First-principles data

B2 RhAl (Pm-3m) by PBEsol (remark: without LO-TO splitting) → maximum zone-center phonon frequency (no LO-TO splitting) 290 cm^-1
chalcopyrite ZnSnP2 (I-42d) by LDA (remark: without LO-TO splitting) → maximum zone-center phonon frequency (no LO-TO splitting) 361 cm^-1
BeCdSn$_{2}$As$_{4}$ (#82) by r2SCAN (remark: without LO-TO splitting) → maximum zone-center phonon frequency (no LO-TO splitting) 473 cm^-1
Au$_{3}$Cu (#139), -1.2% biaxial strain in the (100) plane by PBEsol (remark: without LO-TO splitting) → maximum zone-center phonon frequency (no LO-TO splitting) 169 cm^-1